Simulation summary

When La on Hf's site next to a vacancy of O in HfO2 [Pca21] (charge 0, spin 1/2, on the O site with 3 Hf at a mean 2.10 Å, about C1 symmetry, nucleus: Hf with 6 O at 2.03 to 2.21 Å, 3.57 Å from the atom with the most spin) is calculated with HSE (remark: hardly checked against measurements for such a metal; the electron may be partly the host's own; the orbital term is left out, and may be large; the isotropic part lacks core polarization), the principal ¹⁷⁷Hf hyperfine value (smallest in size) is 61.1 MHz, the principal ¹⁷⁷Hf hyperfine value (middle in size) is 63.8 MHz and the principal ¹⁷⁷Hf hyperfine value (largest in size) is 91.1 MHz.